First-principles data

Ni2Te2Ti (Pnma, No. 62) | DFT (r2SCAN) | cell volume per atom 20.2 Å³/atom